compound & symmetry & theory & coherence fraction κC/(κP + κC) at room temperature from r2SCAN BTE calculations [%] & max-to-min anisotropy ratio of the phonon thermal conductivity at room temperature from r²SCAN BTE calculations & r2SCAN BTE phonon thermal conductivity κph in the direction of poorest heat conduction at room temperature [W/(m·K)] & mean phonon Γ/ω at room temperature (r2SCAN BTE) [%] & average lattice thermal conductivity at room temperature (r2SCAN+rVV10) [W/(m·K)] \\
\hline
KSnSb & P63mc, No. 186 & Boltzmann equation in r2SCAN+rVV10 & 2.86 & 1.70 & 1.61 & 2.19 & 2.36 \\